Simulation summary

We ran r2SCAN+rVV10 on C22H13BrO3 (space group P-1, No. 2) and found that its hole effective mass m_h* at 6° from [010] is 4.9 m_e and its hole effective mass at 12 degrees from the direction perpendicular to the bc plane is 14 m_e.
When LiCoGe (space group P4/nmm, No. 129) is calculated with r2SCAN, the Li-site V_zz is -0.08 ×10²¹ V/m², the EFG asymmetry parameter η at the Li site is 0.00, the magnitude of e²qQ/h at the Li site is 0.077 MHz, the max. NQR freq. (Li) is 0.038 MHz, the Co-site V_zz is 0.68 ×10²¹ V/m² and the EFG asymmetry parameter η at the Co site is 0.00.